Simulation summary

1. (100)-oriented Cu2O carrying 5.6 OH/nm² in bridge sites (simulating copper's native oxide) relative to an amorphous SiO2 substrate carrying 4.1 OH/nm², initial uptake of MoCl5 after the inhibitor aniline (100 Pa; a layer with a one-molecule gap in each cell wherever it stays), precursor at 10 Pa: transition-state theory on r2SCAN+rVV10 (no better than guessing on published processes) (remark: this method missed its lab check on sticking probabilities; first steps on ideal surfaces, not a film's selectivity; one patch of a glass that a learned potential made; the slab has a lower form; this approach missed its lab check on selectivity; uptake on SiO2 may be too low; uptake on oxidised Cu is rough) log10 of the uptake rate on oxidised Cu over that on SiO2 (250 °C) 1.0, log10 of the uptake rate on oxidised Cu over that on SiO2 (400 °C) 1.8, log10 of the uptake rate on oxidised Cu over that on SiO2 (550 °C) 2.1